According to r2SCAN+rVV10, the band of the O-H stretch of OH bonded to In (one mode per cell) at the reacting site after the step In-O-H* + HfCl4 → In-O-HfCl3* + HCl (earlier: InMe3 binds at O-H and loses Me as CH4, then H2O replaces the grafted group's Me with OH, releasing CH4 (twice)) on α-cristobalite SiO$_{2}$(101) slab bearing 4.9 single silanols (≡Si-OH) per square nanometer of surface (slab model with a cell area of 1.6 nm²) (remark: such values missed their lab check in r2SCAN+rVV10; the product may have lower forms) has a harmonic wavenumber of 3819 cm-1, an anharmonic wavenumber (Morse estimate) of 3634 cm-1 and a harmonic wavenumber with D in place of H of 2781 cm-1.